First-principles data

MgAlBr6 (space group Fm-3m)
functional: r2SCAN
density of states within about 0.2 eV of the Fermi level: 0.734 states/eV per atom

ZrPtSe3Te (space group Cm), at 0.5 GPa
functional: rev-vdW-DF2
density of states within about 0.2 eV of the Fermi level: 0.276 states/eV per atom

AlAs2GaN4 (space group I-4)
functional: TASK
density of states within about 0.2 eV of the Fermi level: 0.155 states/eV per atom

NiWSc (space group Imma)
functional: PBEsol
density of states within about 0.2 eV of the Fermi level: 1.332 states/eV per atom
spin polarisation near the Fermi level: 1.57 %
largest spin moment on one atom: 0.057 μB

Cu3Zn4 (space group I4/mmm)
functional: MS-PBEl
density of states within about 0.2 eV of the Fermi level: 0.221 states/eV per atom

Sc2C (space group P-3m1), -0.75% biaxial strain in the (0001) plane
functional: HSE06
density of states within about 0.2 eV of the Fermi level: 0.517 states/eV per atom
mean Fermi velocity: 2.734 10⁵ m/s
energy relative to the unstrained cell: 1.672 meV/atom
mean in-plane stress, positive in tension: -2.039 GPa

NiLuSi2 (space group Cmcm)
functional: PBEsol
density of states within about 0.2 eV of the Fermi level: 0.553 states/eV per atom

CoCdOS (space group P4/nmm)
functional: r2SCAN
density of states within about 0.2 eV of the Fermi level: 0.274 states/eV per atom
spin polarisation near the Fermi level: -5.52 %
largest spin moment on one atom: 2.358 μB

RuTi3 (space group Fm-3m), at 2.5 GPa
functional: AM05
density of states within about 0.2 eV of the Fermi level: 1.736 states/eV per atom
mean Fermi velocity: 3.165 10⁵ m/s
largest spin moment on one atom: 0.000 μB

AgPd2Hg (space group Fm-3m)
functional: LDA
density of states within about 0.2 eV of the Fermi level: 0.264 states/eV per atom
mean Fermi velocity: 8.210 10⁵ m/s

V3TaTi2C4 (space group P-3m1), at 4 GPa
functional: r2SCAN+rVV10
density of states within about 0.2 eV of the Fermi level: 0.441 states/eV per atom
spin polarisation near the Fermi level: 17.34 %
largest spin moment on one atom: 0.802 μB

4H-Ag, +3% shear strain between [1-100] and [11-20]
functional: r2SCAN
density of states within about 0.2 eV of the Fermi level: 0.265 states/eV per atom
mean Fermi velocity: 14.42 10⁵ m/s
energy relative to the unstrained cell: 0.716 meV/atom
shear stress: 0.800 GPa

A15 IrV3, -1.2% biaxial strain in the (110) plane
functional: PBEsol
remark: doubtful
density of states within about 0.2 eV of the Fermi level: 0.721 states/eV per atom

AlNiPdZr (space group P-6m2)
functional: r2SCAN
density of states within about 0.2 eV of the Fermi level: 0.637 states/eV per atom

BaAsF (space group Cmcm)
functional: HSE06
remark: doubtful: the k-mesh, or the interpolation on it, may be too coarse
density of states within about 0.2 eV of the Fermi level: 0.195 states/eV per atom

1T-ZrTe2 (space group P-3m1)
functional: MN15-L
density of states within about 0.2 eV of the Fermi level: 0.256 states/eV per atom
mean Fermi velocity: 4.143 10⁵ m/s

TaPt8 (space group I4/mmm)
functional: PBEsol
density of states within about 0.2 eV of the Fermi level: 0.857 states/eV per atom

PdTi2ZrSi4 (space group Pm)
functional: r2SCAN
density of states within about 0.2 eV of the Fermi level: 0.418 states/eV per atom

Pr2O2S (space group P-3m1)
functional: LDA
density of states within about 0.2 eV of the Fermi level: 3.802 states/eV per atom
spin polarisation near the Fermi level: 100 %
largest spin moment on one atom: 1.911 μB

UIr3B2 (space group P6/mmm)
functional: OFR2
density of states within about 0.2 eV of the Fermi level: 0.748 states/eV per atom
spin polarisation near the Fermi level: 65.58 %
largest spin moment on one atom: 2.014 μB

WHf2Se3Te3 (space group P3m1)
functional: r2SCAN+rVV10
density of states within about 0.2 eV of the Fermi level: 0.222 states/eV per atom

PdIn5 (space group P4/mmm), -0.75% uniaxial strain along [110]
functional: PBEsol
density of states within about 0.2 eV of the Fermi level: 0.382 states/eV per atom
energy relative to the unstrained cell: 0.198 meV/atom
uniaxial stress, positive in tension: -0.349 GPa

Ta2Cu3 (space group I4/mmm)
functional: v2-sregTM
density of states within about 0.2 eV of the Fermi level: 0.843 states/eV per atom

NbMo2Te6 (space group P-6m2)
functional: r2SCAN+rVV10
density of states within about 0.2 eV of the Fermi level: 0.351 states/eV per atom